Computed values

Crystal, System, Method, Remark, Barrier for 10 Å migration out of its deepest site [eV]
Co atom inserted into amorphous Si₂N₂O, "net charge +1, mean of the cells", r²SCAN, not checked against measurements; a learned potential made the glass; the guest binds to a flaw of the glass in some cells, 1.61
Ir atom inserted into amorphous HfSiO₄, "net charge 0, mean of the cells", DD-PBE0 on r²SCAN geometries, not checked against measurements; a learned potential made the glass, 2.22
Cu atom inserted into amorphous Nb₂O₅, "net charge +1, mean of the cells", PBEsol on r²SCAN geometries, not checked against measurements; a learned potential made the glass, 0.68
single Mg impurity atom in a bond-switched amorphous SiO₂ network at ordinary density, "net charge +2, mean of the cells", PBEsol on r²SCAN geometries, not checked against measurements; the glass is a bond-switching model, 1.10
interstitial Co in a-SiCN:H with 39 at.% H, "net charge 0, mean of the cells", HSE06 on r²SCAN geometries, not checked against measurements; the glass is a bond-switching model, 1.97
extra Al atom in FSG dielectric (SiOF) (7% F), "net charge 0, mean of the cells", PBEsol on r²SCAN geometries, not checked against measurements; the glass is a bond-switching model; charge or spin leaves the guest in some cells, 2.30
Li atom inserted into amorphous Si₄O₅N₂, "net charge 0, mean of the cells", HSE06 on r²SCAN geometries, not checked against measurements; a learned potential made the glass; charge or spin leaves the guest in some cells, 1.25
an extra Cu atom in amorphous Ge2As3Se5, "charge 0, mean over cells", HSE06 on r²SCAN geometries, not checked against measurements; a learned potential made the glass; charge or spin leaves the guest in some cells; the guest binds to a flaw of the glass in some cells, 0.81
an extra Sb atom in amorphous SiO2, "charge 0, mean over cells", DD-PBE0 on r²SCAN geometries, not checked against measurements; a learned potential made the glass, 1.73
Ir atom inserted into amorphous Al₂O₃, "net charge +1, mean of the cells", HSE06 on r²SCAN geometries, not checked against measurements; a learned potential made the glass; a lower path may be missing; a saddle is unconfirmed, 3.32
extra Ga atom in FSG dielectric (SiOF) (7% F), "net charge +1, mean of the cells", r²SCAN+rVV10 on r²SCAN geometries, not checked against measurements; the glass is a bond-switching model; a lower path may be missing, 0.79
an extra K atom in amorphous InGaZnO4, "charge +1, mean over cells", HSE06 on r²SCAN geometries, not checked against measurements; a learned potential made the glass; a lower path may be missing, 3.09
Ga atom inserted into amorphous Si₃N₄, "net charge +1, mean of the cells", r²SCAN, not checked against measurements; a learned potential made the glass; an electronic state is unsure; the guest binds to a flaw of the glass in some cells; a lower path may be missing, 4.60
an extra K atom in organosilicate glass (SiCOH) with CH2 as a quarter of its bridges, "charge +1, mean over cells", r²SCAN+rVV10 on r²SCAN geometries, not checked against measurements; the glass is a bond-switching model, 0.99
interstitial Mg atom in porous organosilicate glass (SiCOH) with two methyls per three Si atoms, "net charge +2, mean of the cells", r²SCAN, not checked against measurements; the glass is a bond-switching model, 1.90
In atom inserted into amorphous Al₂O₃, "net charge +1, mean of the cells", r²SCAN, not checked against measurements; a learned potential made the glass; a lower path may be missing, 4.16
Cd atom inserted into amorphous InGaZnO₄, "net charge +2, mean of the cells", PBEsol on r²SCAN geometries, not checked against measurements; a learned potential made the glass; a lower path may be missing, 2.68
an extra Ru atom in organosilicate glass (SiCOH) with CH2 as a quarter of its bridges, "charge 0, mean over cells", HSE06 on r²SCAN geometries, not checked against measurements; the glass is a bond-switching model, 1.77
isolated Mo atom dissolved interstitially in an amorphous Si-rich SiN:H dielectric (H atomic fraction 13%), "net charge +1, mean of the cells", DD-PBE0 on r²SCAN geometries, not checked against measurements; the glass is a bond-switching model; an electronic state is unsure, 3.14
extra Al atom in hydrogenated amorphous silicon carbide (SiC:H) with 42% H, "net charge +1, mean of the cells", PBEsol on r²SCAN geometries, not checked against measurements; the glass is a bond-switching model; a lower path may be missing, 2.53
interstitial Cu atom in phosphosilicate glass with P/Si ratio 1/8, "net charge +1, mean of the cells", r²SCAN, not checked against measurements; the glass is a bond-switching model, 1.06
an extra Ru atom in amorphous SiO2 with one OH group to six Si, "charge +1, mean over cells", HSE06 on r²SCAN geometries, not checked against measurements; the glass is a bond-switching model; an electronic state is unsure, 1.31
Al atom inserted into amorphous HfSiO₄, "net charge +1, mean of the cells", DD-PBE0 on r²SCAN geometries, not checked against measurements; a learned potential made the glass, 2.59
interstitial Li in a-Si:H with 10 at.% H, "net charge +1, mean of the cells", DD-PBE0 on r²SCAN geometries, not checked against measurements; a learned potential made the glass; a saddle is unconfirmed, 0.73
"a-SiOₓ, x = 1.75, with a single Cu interstitial", "net charge +1, mean of the cells", r²SCAN, not checked against measurements; the glass is a bond-switching model, 0.81
an extra Bi atom in organosilicate glass (SiCOH) with two methyl groups to three Si, "charge 0, mean over cells", r²SCAN, not checked against measurements; the glass is a bond-switching model, 1.20
K atom inserted into amorphous ZrO₂, "net charge +1, mean of the cells", DD-PBE0 on r²SCAN geometries, not checked against measurements; a learned potential made the glass; a lower path may be missing, 3.65
extra Mo atom in hydrogenated amorphous silicon carbide (SiC:H) with 42% H, "net charge 0, mean of the cells", r²SCAN, not checked against measurements; the glass is a bond-switching model; a saddle is unconfirmed; a lower path may be missing, 3.86
interstitial Sb in a-SiCN:H with 39 at.% H, "net charge 0, mean of the cells", HSE06 on r²SCAN geometries, not checked against measurements; the glass is a bond-switching model; charge or spin leaves the guest in some cells, 2.78
an extra Sn atom in amorphous sp²-bonded BN, "charge +1, mean over cells", PBEsol on r²SCAN geometries, "not checked against measurements; the glass is a bond-switching model; a lower path may be missing; may be too low, as a lower state was found; charge or spin leaves the guest in some cells", 2.96
Al atom inserted into amorphous GeO₂, "net charge +1, mean of the cells", r²SCAN, not checked against measurements; a learned potential made the glass; a lower path may be missing, 3.74
Mo atom inserted into amorphous SiO₂, "net charge +1, mean of the cells", r²SCAN+rVV10 on r²SCAN geometries, the same calculation in r2SCAN missed its lab check; a learned potential made the glass, 1.17